Simulation summary

In-Ga-Zn oxide (amorphous, 5:1:3 metal atomic ratio), In atom (bonded to 5 O and 1 H; to 6 O without the defect; 1.98 Å from the defect) at an O vacancy holding one H (charge -1; as H on metal; the missing O was bonded to 2 In, 1 Ga and 1 Zn; nearest metals Ga at 2.0 Å, In at 2.2 Å, In at 2.2 Å, Zn at 2.3 Å and In at 3.4 Å); r2SCAN (remark: such values missed their lab check, which had only other elements; a learned potential made the glass; it may ionize in a larger cell; metals trap two of the electrons, and in HSE06 such forms are almost never as stable as charge +1); indium-115 quadrupolar coupling C_Q: 214 MHz; EFG asymmetry parameter η: 0.30